Simulation summary

Formula; Space group; Case; Theory; Remark; Result
MgO; -; vanadium-on-magnesium substitution, neutral defect with 3 unpaired electrons, concentration 1 × 10²⁰ cm⁻³; HSE06 (partly with r²SCAN force constants) + T-matrix and Boltzmann transport; "the same calculation in r2SCAN missed its lab check; leaves out scattering by the defect's spin or reorientation"; "lattice thermal conductivity at 300 K (free paths limited by boundaries to 20 nm) 18.6 W/(m K); lattice thermal conductivity at 300 K (free paths limited by boundaries to 100 nm) 30.1 W/(m K); lattice thermal conductivity at 300 K (free paths limited by boundaries to 1000 nm) 40.9 W/(m K)"
BN; F-43m; interstitial O, neutral, 1e20 defects/cm³; PBEsol (partly with r²SCAN force constants) + T-matrix and Boltzmann transport; "the same calculation in r2SCAN missed its lab check; from a small supercell, whose images affect the defect strongly"; lattice thermal conductivity at 300 K (with only the defect's force-constant change, as if it had no mass) 483 W/(m K)
4H-SiC; P63mc; Y on C's site, 4H polytype, quasi-cubic (k) C site, charge +3, Y relaxed off the site, like an interstitial beside a vacancy, no free-carrier scattering, 1e20 defects/cm³; HSE06 (partly with r²SCAN force constants) + T-matrix and Boltzmann transport; "the same calculation in r2SCAN missed its lab check on dopants that give free carriers; the defect's scattering is probably a little low; from a small supercell, whose images affect the defect strongly"; "lattice thermal conductivity at 300 K (perpendicular to c) 133 W/(m K); lattice thermal conductivity at 300 K (along c) 128 W/(m K)"
GaN; -; bromine-on-nitrogen substitution, +2 charge state, 1 × 10²⁰ defects per cm³, excluding phonon scattering by free carriers; PBEsol (partly with r²SCAN force constants) + T-matrix and Boltzmann transport; "the same calculation in r2SCAN missed its lab check on dopants that give free carriers; the defect's scattering is probably a little low"; "lattice thermal conductivity at 300 K (perpendicular to c) 93.8 W/(m K); lattice thermal conductivity at 300 K (along c) 91.1 W/(m K)"
monoclinic Ga2O3; -; erbium-on-gallium substitution, Ga(oct) site, charge state 0, [defect] = 1 × 10²⁰ cm⁻³, directional average; PBEsol (partly with r²SCAN force constants) + T-matrix and Boltzmann transport; the same calculation in r2SCAN missed its lab check; "lattice thermal conductivity at 300 K (free paths limited by boundaries to 20 nm) 5.04 W/(m K); lattice thermal conductivity at 300 K (free paths limited by boundaries to 100 nm) 7.41 W/(m K); lattice thermal conductivity at 300 K (free paths limited by boundaries to 1000 nm) 10.5 W/(m K)"
zinc-blende GeSi; F-43m; Ca on Si's site, ordered model, charge -2, Ca relaxed off the site, no free-carrier scattering, 1e20 defects/cm³; r²SCAN + T-matrix and Boltzmann transport; "this method missed its lab check on dopants that give free carriers; the real, disordered material conducts heat much less well"; "lattice thermal conductivity at 300 K (free paths limited by boundaries to 20 nm) 6.56 W/(m K); lattice thermal conductivity at 300 K (free paths limited by boundaries to 100 nm) 11.5 W/(m K); lattice thermal conductivity at 300 K (free paths limited by boundaries to 1000 nm) 17.9 W/(m K)"
beta-Si3N4; -; iron-on-silicon substitution, charge state -2, 4 unpaired electrons, free-carrier scattering neglected, defect concentration 1 × 10²⁰ cm⁻³; PBEsol (partly with r²SCAN force constants) + T-matrix and Boltzmann transport; "the same calculation in r2SCAN missed its lab check on dopants that give free carriers; the defect's scattering is probably a little low; leaves out scattering by the defect's spin or reorientation; may not be converged in the phonon mesh; this method makes the pure crystal's conductivity far too high; sensitive to a small gap between the defect's levels"; "lattice thermal conductivity at 300 K (perpendicular to c) 46.8 W/(m K); lattice thermal conductivity at 300 K (along c) 81.8 W/(m K)"
diamond (C); -; substitutional sodium atom, neutral defect with 3 unpaired electrons; PBEsol (partly with r²SCAN force constants) + T-matrix and Boltzmann transport; "the same calculation in r2SCAN missed its lab check; leaves out scattering by the defect's spin or reorientation; from a small supercell, whose images affect the defect strongly; rough, as a distortion around the defect is nearly unstable"; "lattice thermal conductivity at 300 K (1e17 defects/cm³) 2300 W/(m K); lattice thermal conductivity at 300 K (1e18 defects/cm³) 2180 W/(m K); lattice thermal conductivity at 300 K (1e19 defects/cm³) 1540 W/(m K); lattice thermal conductivity at 300 K (1e20 defects/cm³) 529 W/(m K)"
ZnInGaO4; R3m; arsenic-on-gallium substitution, ordered structure, charge state +2, phonon-carrier scattering neglected, defect concentration 1×10²⁰ cm⁻³, directionally averaged; PBEsol (partly with r²SCAN force constants) + T-matrix and Boltzmann transport; "the same calculation in r2SCAN missed its lab check on dopants that give free carriers; the defect's scattering is probably a little low; the real, disordered material conducts heat much less well"; lattice thermal conductivity at 300 K (with only the defect's force-constant change) 21.0 W/(m K)
InP; -; silicon-on-indium substitution, +1 charge state, 1 × 10²⁰ defects per cm³, excluding phonon scattering by free carriers; r²SCAN + T-matrix and Boltzmann transport; "this method missed its lab check on dopants that give free carriers; the defect's scattering is probably a little low"; lattice thermal conductivity at 300 K (with only the defect's force-constant change) 39.0 W/(m K)
cubic BAs; F-43m; carbon-on-boron substitution, uncharged, spin moment 1 μB per defect, 1e20 defects per cm³; HSE06 (partly with r²SCAN force constants) + T-matrix and Boltzmann transport; "the same calculation in r2SCAN missed its lab check; leaves out scattering by the defect's spin or reorientation; rough, as its electronic state depends on the k-points; the force constants are rough"; "lattice thermal conductivity at 300 K (with only the defect's mass change) 1620 W/(m K); lattice thermal conductivity at 300 K (with only the defect's force-constant change) 258 W/(m K)"
AlN; -; molybdenum-on-aluminum substitution, charge state +1, 2 unpaired electrons, free-carrier scattering neglected, directionally averaged; r²SCAN + T-matrix and Boltzmann transport; "this method missed its lab check on dopants that give free carriers; the defect's scattering is probably a little low; leaves out scattering by the defect's spin or reorientation"; "lattice thermal conductivity at 300 K (1e17 defects/cm³) 343 W/(m K); lattice thermal conductivity at 300 K (1e18 defects/cm³) 329 W/(m K); lattice thermal conductivity at 300 K (1e19 defects/cm³) 263 W/(m K); lattice thermal conductivity at 300 K (1e20 defects/cm³) 134 W/(m K); lattice thermal conductivity at 300 K (1e21 defects/cm³) 41.5 W/(m K)"
Si; -; substitutional gallium atom, charge state -1, free-carrier scattering neglected; PBEsol (partly with r²SCAN force constants) + T-matrix and Boltzmann transport; the same calculation in r2SCAN missed its lab check on dopants that give free carriers; "lattice thermal conductivity at 300 K (1e17 defects/cm³) 131 W/(m K); lattice thermal conductivity at 300 K (1e18 defects/cm³) 129 W/(m K); lattice thermal conductivity at 300 K (1e19 defects/cm³) 117 W/(m K); lattice thermal conductivity at 300 K (1e20 defects/cm³) 81.4 W/(m K); lattice thermal conductivity at 300 K (1e21 defects/cm³) 37.5 W/(m K)"
c-BP; -; tungsten-on-boron substitution, q = +1, 2S = 2, no scattering by free electrons or holes; HSE06 (partly with r²SCAN force constants) + T-matrix and Boltzmann transport; "the same calculation in r2SCAN missed its lab check on dopants that give free carriers; leaves out scattering by the defect's spin or reorientation; from a small supercell, whose images affect the defect strongly"; "lattice thermal conductivity at 300 K (1e17 defects/cm³) 527 W/(m K); lattice thermal conductivity at 300 K (1e18 defects/cm³) 484 W/(m K); lattice thermal conductivity at 300 K (1e19 defects/cm³) 325 W/(m K); lattice thermal conductivity at 300 K (1e20 defects/cm³) 113 W/(m K)"
alpha-Al2O3; R-3c; P on O's site, neutral, 1 unpaired electron, averaged over directions; r²SCAN + T-matrix and Boltzmann transport; "this method missed its lab check; leaves out scattering by the defect's spin or reorientation"; "lattice thermal conductivity at 300 K (1e17 defects/cm³) 39.5 W/(m K); lattice thermal conductivity at 300 K (1e18 defects/cm³) 39.3 W/(m K); lattice thermal conductivity at 300 K (1e19 defects/cm³) 37.9 W/(m K); lattice thermal conductivity at 300 K (1e20 defects/cm³) 29.5 W/(m K); lattice thermal conductivity at 300 K (1e21 defects/cm³) 15.0 W/(m K)"
wurtzite BeO; -; boron-on-beryllium substitution, charge state +1, free-carrier scattering neglected, defect concentration 1 × 10²⁰ cm⁻³, directionally averaged; HSE06 (partly with r²SCAN force constants) + T-matrix and Boltzmann transport; "the same calculation in r2SCAN missed its lab check on dopants that give free carriers; the defect's scattering is probably a little low"; lattice thermal conductivity at 300 K (with only the defect's force-constant change) 276 W/(m K)
GaAs; -; niobium-on-gallium substitution, neutral defect with 2 unpaired electrons; HSE06 (partly with r²SCAN force constants) + T-matrix and Boltzmann transport; "the same calculation in r2SCAN missed its lab check; leaves out scattering by the defect's spin or reorientation; from a small supercell, whose images affect the defect strongly"; "lattice thermal conductivity at 300 K (1e17 defects/cm³) 46.2 W/(m K); lattice thermal conductivity at 300 K (1e18 defects/cm³) 45.9 W/(m K); lattice thermal conductivity at 300 K (1e19 defects/cm³) 43.6 W/(m K); lattice thermal conductivity at 300 K (1e20 defects/cm³) 32.6 W/(m K); lattice thermal conductivity at 300 K (1e21 defects/cm³) 15.8 W/(m K)"
zinc-blende AlAs; F-43m; Sb on As's site, neutral, 1e20 defects/cm³; HSE06 (partly with r²SCAN force constants) + T-matrix and Boltzmann transport; the same calculation in r2SCAN missed its lab check; "lattice thermal conductivity at 300 K (with only the defect's mass change) 60.1 W/(m K); lattice thermal conductivity at 300 K (with only the defect's force-constant change) 83.2 W/(m K)"
bixbyite In2O3; Ia-3; Mg on In's site, C2-symmetric In site, charge -1, no free-carrier scattering, 1e20 defects/cm³; r²SCAN + T-matrix and Boltzmann transport; "this method missed its lab check on dopants that give free carriers; the defect's scattering is probably a little low"; "lattice thermal conductivity at 300 K (free paths limited by boundaries to 20 nm) 3.62 W/(m K); lattice thermal conductivity at 300 K (free paths limited by boundaries to 100 nm) 6.05 W/(m K); lattice thermal conductivity at 300 K (free paths limited by boundaries to 1000 nm) 10.2 W/(m K)"